Simulation summary

Compound	Symmetry	Theory	Result
C4H8N2O3	P21	r²SCAN+rVV10	hull distance 95 meV per atom; cohesive energy (E_coh) 4.55 eV/atom; mass density 1.66 g/cm³
NaAgF3	P21/c	r²SCAN	electron density-of-states effective mass 9.9 m_0; conduction band effective density of states Nc at 300 K 7.8e+20 cm^-3; gap to the next-higher conduction band in the same spin channel 0.00 eV; hole mass 4.9 m_0; hole DOS effective mass 4.3 m_0; NV (300 K) 2.2e+20 cm^-3
Ag2Mn3S6	C2/m	r²SCAN	principal EFG component Vzz at the Ag site -8.97 ×10²¹ V/m²; silver electric field gradient (EFG) asymmetry parameter 0.26
C6H12FeN8O8	P-1	r²SCAN+rVV10	C11 30.3 GPa; C12 17.3 GPa; C13 18.7 GPa; C22 109 GPa; C23 14.2 GPa; C33 55.1 GPa
Rb2SiCl5F	I4mm	r²SCAN+rVV10	hull distance 12 meV per atom; cohesive energy (E_coh) 3.66 eV/atom; mass density 2.93 g/cm³
HfGeVO6	P42nm	r²SCAN+U	net magnetic moment μ 0.0 μ_B/atom
Y-Cu-In compound Y3Cu4In7	C2/m	r²SCAN	N(EF) 0.31 per eV per atom
potassium cobalt oxide (KCoO2)	P4/nmm	GW (G0W0@r²SCAN)	calculated minimum direct band gap 2.89 eV; calculated Eg^SOC 2.79 eV; renormalisation factor Z at the valence-band maximum 0.61; quasiparticle renormalization factor Z at the CBM 0.65